Task: estimate the DFT-PBEsol result for Al5Cu6Nb (Cmmm) (remark: doubtful: it relaxed to a cell whose proportions differ from the given one's by over 8%; without LO-TO splitting).
Answer: top optical phonon 374 cm⁻¹

Task: estimate the SevenNet-l3i5 (machine-learned potential) result for CuMg2Zr (Cmcm) (remark: without LO-TO splitting).
Answer: top optical phonon 261 cm⁻¹

Q: What does hybrid DFT (HSE06) give for ScRuC2 (P4/nmm) (remark: without LO-TO splitting)?
A: The top optical phonon is 1239 cm⁻¹.

Q: What does PET-OMat-S (machine-learned potential) give for AuCaSc (P-62m) (remark: doubtful: it relaxed to a cell whose proportions differ from the given one's by over 8%; without LO-TO splitting)?
A: The top optical phonon is 239 cm⁻¹.

Q: What does DFT-PBEsol give for BaCu2S2 (I4/mmm) (uniaxial [110] strain of +0.75%) (remark: without LO-TO splitting)?
A: The top optical phonon is 297 cm⁻¹.

Q: What does BEEF-vdW give for CHfIn2 (P6_3/mmc) (remark: without LO-TO splitting)?
A: The top optical phonon is 370 cm⁻¹.

Task: estimate the MACE-MPA-0 (machine-learned potential) result for Sr4BaO5 (I4/m) (remark: without LO-TO splitting).
Answer: top optical phonon 336 cm⁻¹

Q: What does r²SCAN+D3(BJ)-ATM give for Li2Ga2SiS6 (Cc) (remark: without LO-TO splitting)?
A: The top optical phonon is 595 cm⁻¹.